Computed values

Q: What does r2SCAN give for the point defect Os$_{\mathrm{i}}$ in hexagonal Pd$_2$Si in P$\bar{6}$2m (remark: not checked against measurements; it pushes an atom of Pd off its site)?
A: The dissolution energy of Os, referenced to bulk Os is 1.66 eV.

Task: estimate the r2SCAN+rVV10//rev-vdW-DF2 result for SiH$_2$Cl adsorbed on Si-terminated MnP-type RhSi(011) (axes b < a < c) precovered with 20.2 Rh per nm² (in-plane cell area 1.58 nm²) (remark: the same calculation in rev-vdW-DF2 missed its lab check on clean surfaces; a bond is so stretched that an adsorbate may be little more than its pieces; an adsorbed state may be short-lived).
Answer: formation energy (gas-phase references: SiH$_4$, HCl, H$_2$) -3.97 eV

Q: What does r2SCAN+rVV10 give for the band of the umbrella of CH3 bonded to C (mixed with the wag of CH2 bonded to C and O; 3 modes per cell) at the reacting site after the step O-H* + Hf(OEt)4 → O-Hf(OEt)3* + EtOH on hydroxylated (101) face of α-cristobalite SiO$_2$ with 4.9 OH nm⁻² present as single silanols (in-plane cell area of 1.6 nm²) (remark: such values missed their lab check in r2SCAN+rVV10; the product may have lower forms)?
A: The lowest harmonic frequency in the band is 1371 cm^-1 and the highest harmonic normal-mode frequency within the band is 1381 cm^-1.

Q: What does HSE06 on r2SCAN geometries give for a Ga atom (with a share of the trapped electrons; neighbours O at 1.86, 1.90 and 1.94 Å; nearest metal Ga at 2.49 Å; 3.08 Å from the defect) at interstitial H (charge -1; as a hydroxyl; nearest metals Ga at 2.5 Å, Zn at 2.6 Å, Zn at 2.8 Å, Zn at 2.8 Å and Ga at 3.1 Å) in Ga-Zn-O in the amorphous phase (Ga:Zn at. ratio 1:1) (remark: such values missed their lab check; a learned potential made the glass; metals trap two of the electrons; includes a lasting rearrangement of the glass; the sign means little, as η is near 1)?
A: The ⁷¹Ga quadrupolar coupling constant C_Q is 15.6 MHz and the asymmetry parameter of the nuclear quadrupole interaction is 0.82.

Task: estimate the DD-r2SCAN result for the Hf$_{\mathrm{In}}$–Va$_{\mathrm{O}}$ complex in cubic In$_2$O$_3$ (In site in a shell of 6 O, mean radius 2.19 Å, charge states +3 and +2 with net moments of 0 μB and 1 μB respectively) (remark: the pair isn't bound at some charges; from an extrapolated curve; such barriers missed their lab check, and real ones can be far lower).
Answer: height of the crossing point above the initial-state minimum in the configuration coordinate diagram, electron capture at q = +3 0.00 eV and E$_b$ (Marcus), electron capture, q = +3 0.01 eV

Q: What does rev-vdW-DF2//r2SCAN+rVV10 give for the etch step CH2F2(g) → CH2F (on 1 O) + F (on 1 Ge) (CH2F2 breaking its C-F bond) on bare rutile GeO2(110) (1.07 nm² cell) (remark: not checked against measurements; sensitive to the slab's thickness)?
A: The pre-reaction adsorption energy (negative = favorable) is -0.63 eV and the ΔE (separated reactants → product) is -1.71 eV.

Q: What does r2SCAN give for one N atom captured by the C monovacancy in trigonal Ta$_2$C in P$\bar{3}$m1 (nearest neighbors of N: 6 Ta) (remark: not checked against measurements)?
A: The interstitial N–vacancy binding energy without zero-point correction (positive = attractive) is 3.20 eV and the interstitial N–vacancy binding energy including zero-point energy (positive = attractive) is 3.21 eV.

Q: What does HSE06-D3(BJ)//r2SCAN+rVV10 give for a neutral Al atom on In's site in bare InP(111)A(2×2) slab (A = 1.80 nm² per surface cell) (remark: r2SCAN+rVV10 missed its lab check)?
A: The E$_{seg}$ (atomic layer 5 → 1, negative = favorable) is 0.34 eV and the ΔE$_{seg}$ from the 5th to the 3rd atomic layer (negative favours segregation) is -0.04 eV.

Q: What does HSE06 ΔSCF on r2SCAN geometries give for the point defect Pb$_{\mathrm{Ga}}$ in wurtzite GaN (charge +1, atom: N with 3 Ga at 1.96 Å and 1 Pb at 2.14 Å, 2.1 Å from the defect) (remark: such values missed their lab check)?
A: The change in nitrogen 1s binding energy from its perfect-crystal value is 0.67 eV.

Task: estimate the r2SCAN result for an O atom (bonded to 2 Ga and 1 Zn; 2.75 Å from the defect) at an O vacancy holding two H (charge 0; as two H on metals; the missing O was bonded to 2 Ga and 1 Zn; nearest metals Ga at 2.0 Å, Zn at 2.0 Å, Ga at 2.3 Å, Ga at 3.2 Å and Ga at 3.2 Å) in amorphous Ga-Zn oxide (Ga:Zn = 2:1) (remark: not checked against measurements; a learned potential made the glass; with the core hole its sign may differ).
Answer: initial-state O 1s core-level binding energy shift relative to the O average in the defect-free film 0.38 eV and initial-state chemical shift of the O 1s XPS binding energy from the same atom's defect-free value 0.20 eV

Task: estimate the HSE06 result for the Be$_{\mathrm{Si}}$–N$_{\mathrm{C}}$ complex in 4H-SiC (4H, charge 0, S = 1/2, hexagonal C and Si sites, approx. Cs symmetry).
Answer: total beryllium spin population 0.06 electrons, total carbon spin population 0.89 electrons, total nitrogen spin population 0.01 electrons and total silicon spin population 0.04 electrons

Task: estimate the DD-RSH-CAM result for the point defect K$_{\mathrm{In}}$ in wurtzite InN (remark: an unsure finite-size correction; a charge may not be stable; a lower state may be missing; this method missed its lab check).
Answer: (4+/3+) defect level above the top of the valence band 0.18 eV and (4+/3+) defect level below the bottom of the conduction band 0.50 eV

Task: estimate the B3LYP-D4/C-PCM result for TS2 of Si-N scission by H$_3$PO$_4$(aq) (silicon nitride modeled as the cluster Si(NH$_2$)$_3$-NH$_2$) (6 further explicit waters, etchant at 1 mol/L, associative path; at this point: Si-N breaks).
Answer: silicon–nitrogen separation along the bond to the leaving group 2.997 Å and imaginary-mode frequency ν$_i$ (magnitude) 68 cm^-1

Q: What does rev-vdW-DF2//r2SCAN+rVV10 give for the reaction Pd(Me2amd)2* → Pd vacancy + Pd(Me2amd)2(g) (Me2amd = N,N'-dimethylacetamidinate) at a top Pd atom (originally bonded to 4 Cl) on α-PdCl$_2$ (110) surface (surface area of 1.55 nm² per cell) (remark: not checked against measurements)?
A: The desorption energy (E$_{des}$) of the etch product is 3.39 eV.

Q: What does RPBE ΔSCF on r2SCAN+rVV10 geometries give for an N atom (in C9H24N3Ti; bonded to 2 C and Ti; one of 2 alike) of reacted Ti(NEtMe)4 (split into C9H24N3Ti (on Si and Ti) and C3H8N (on Ti)) on clean C54 TiSi$_2$(001) surface (adsorption density 0.64 nm⁻²) (remark: not checked against measurements; the thin slab distorts; the surface is metastable, as it has a lower form; other products may be lower)?
A: The core-level N 1s binding-energy shift (relative to N bonded to 2 C and Ti in gaseous Ti(NEtMe)4, after adding the adsorbate-free surface's work function) is -1.07 eV.

Q: What does r2SCAN give for In substituting for Al close to the interface between amorphous Al$_2$O$_3$ and bixbyite In$_2$O$_3$(001) (0.9 Å into the amorphous Al2O3 from interface 1, at a site bonded to 4 O, Fermi level at the VBM of bixbyite In2O3, against tetragonal In and fcc Al) (remark: one site in one model; not checked against measurements)?
A: The defect formation energy E$_f$ for q = 0 is 4.50 eV.

Q: What does transition-state theory on RPBE give for a single Nb adatom at an A step (with a square microfacet) of Ni(111) (remark: the same calculation in r2SCAN+rVV10 missed its lab check on barriers; the adatom is metastable, as it's lower once it enters or rearranges the surface)?
A: The Γ$_{hop}$ per path for step descent at 25 °C is 1.2e-07 s⁻¹, the Γ$_{hop}$ per path for step descent at 100 °C is 0.00097 s⁻¹, the Γ$_{hop}$ per path for step descent at 250 °C is 26 s⁻¹ and the Γ$_{hop}$ per path for step descent at 400 °C is 7600 s⁻¹.

Task: estimate the r2SCAN+rVV10 result for Si$_{0.5}$Ge$_{0.5}$(100) with OH on each dimer's Si and H on its Ge, on alternate sides of the row, with adsorbed NF$_3$ (coverage 0.82 per nm², reacted: split into NF2 (on Ge) and F (on Si), 1 F-N bond opened) (remark: not checked against measurements; one random arrangement of the alloy; other products may be lower).
Answer: energy of reactive adsorption from the gas phase, negative for exothermic adsorption -3.52 eV

Task: estimate the RPBE on r2SCAN geometries result for Ru-site Zn in amorphous Ru$_{50}$Ta$_{50}$ (averaged over sites) (remark: the same calculation in r2SCAN missed its lab check; a learned potential made the glass; only 2 sites gave a value; sites were chosen for an easy hop of the host's atom).
Answer: vacancy-mechanism activation energy referenced to Ru self-diffusion, ΔE$_m$ − E$_b$ with E$_b$ positive for attraction -0.10 eV

Q: What does PBEsol on r2SCAN+rVV10 geometries give for RP-phase Sr$_5$Sn$_4$O$_{13}$ (Cmc21 symmetry, no applied stress, a ≤ b in the frame of the ideal RP cell) (remark: this method missed its lab check)?
A: The electronic contribution to the permittivity along a is 4.29, the high-frequency dielectric constant along b is 4.29 and the high-frequency relative permittivity parallel to the c axis is 4.26.

Task: estimate the RPBE on rescaled r2SCAN geometries result for the Co-N pair (Co on Al's site and interstitial N) in Al in Fm-3m (108-site supercell, 1.96 Å apart, sharing no host neighbours, N beside 3 Al) (remark: not checked against measurements).
Answer: binding energy E$_b$ (positive values indicate an attractive interaction) -0.512 eV

Q: What does rev-vdW-DF2//r2SCAN+rVV10 give for the reaction 1/2 Br2(g) → Br(surface) on Br-adsorbed Nb(110) (θ = 4.3 Br/nm², initially adsorbate-free surface) (surface area of 0.92 nm² per cell) (remark: r2SCAN+rVV10 missed its lab check)?
A: The average reaction energy from zero to this coverage is -3.16 eV and the average reaction energy from 3.3 per nm² to this coverage is -2.97 eV.

Q: What does r2SCAN give for a Ga atom (bonded to 4 O; 3.05 Å from the defect) at an O vacancy holding one H (charge -1; as H on metal; the missing O was bonded to 3 Ga; nearest metals Ga at 1.9 Å, Ga at 2.0 Å, Ga at 2.2 Å, Ga at 3.0 Å and Ga at 3.2 Å) in am-Ga$_2$O$_3$ (remark: not checked against measurements; a learned potential made the glass; metals trap two of the electrons; without the cell's charged background, about 0.2 eV higher per unit of positive charge; with the core hole its sign may differ)?
A: The initial-state Ga 1s core-level binding energy shift relative to the Ga average in the defect-free film is -0.25 eV and the initial-state chemical shift of the Ga 1s XPS binding energy from the same atom's defect-free value is -0.10 eV.

Task: estimate the HSE06 ΔSCF on r2SCAN+rVV10 geometries result for a C atom (bonded to 3 H and N; one of 2 alike) of intact adsorbed HNMe2 on amorphous Si$_3$N$_4$ terminated with 4.3 F and 4.3 NH per nm² (adsorption density 0.86 nm⁻²) (remark: not checked against measurements; one small patch, and a learned potential made the glass; the surface is metastable, as it has a lower form).
Answer: C 1s core-level shift (CLS) vs. C bonded to 3 H and N in gas-phase HNMe2 0.14 eV